DFT results

Crystal	Space group	Case	Functional	Remark	Result
AlHI2* → AlHI* + I* on Cu(111)	-	-	harmonic transition-state theory on optB88-vdW//rev-vdW-DF2	the same calculation in rev-vdW-DF2 missed its lab check on barriers	log₁₀ of the forward rate constant kf (s⁻¹) at 200 °C 11.8; log₁₀ of the forward rate constant kf (s⁻¹) at 300 °C 11.9; log₁₀ of the forward rate constant kf (s⁻¹) at 400 °C 12.0; log₁₀ of the surface reaction probability per collision from the gas phase at 300 °C 0.0
BaPd5	P6/mmm	r2SCAN-optimized geometry	PBEsol + Boltzmann transport with a constant mean free path	the same calculation in r2SCAN missed its lab check	apparent charge-carrier density from the modulus of the mean Hall constant at 295 K 4.16 ×10²² cm⁻³; Hall mobility per nm of mean free path at 295 K 1.36 cm² V⁻¹ s⁻¹
CO2 adsorbed on Si-terminated ZrSi2(021) (axes c < a < b)	-	-	optB88-vdW//rev-vdW-DF2	the same calculation in rev-vdW-DF2 missed its lab check	binding energy to the surface (negative if bound) -0.81 eV; formation energy taking H2O(g), CH4(g) and H2(g) as reference states 1.07 eV
rutile TiO2 supercell (8 formula units) containing 1 oxygen vacancy and 2 Sc substituting for Ti	-	0% biaxially strained (001) film, most stable arrangement identified, orthorhombic Imm2, axes as in ideal rutile, taking a ≤ b, single-domain state at constant strain and 0 K	LDA	the same calculation in r2SCAN+rVV10 missed its lab check; undoped rutile TiO2 comes out much too soft	directionally averaged static relative permittivity εr 37.6; static out-of-plane permittivity 39.0; zero-frequency relative permittivity along a 37.0; static dielectric constant along b 37.0; static dielectric tensor component εcc 39.0